DFT results

| formula | case | functional | remark | net Bader charge of the oxygen atom in the ground state [e] | Bader atomic charge q(O) in the core-hole final state, hole charge counted [e] | adsorbate Bader electron gain in the core-hole state (overstates charge transfer) | range (max − min) of O 1s shifts over like atoms in the initial-state approximation [eV] |
|---|---|---|---|---|---|---|---|
| bare Pd(111) slab | O atom (in C5O5W; bonded to C; O-C 1.16 Å; one of 4 alike) of reacted W(CO)6 (split into C5O5W (on Pd) and CO (on Pd)), surface coverage 0.95 nm⁻² | r²SCAN on r²SCAN+rVV10 geometries | other products may be lower | -1.12 | -0.73 | 0.84 | 0.54 |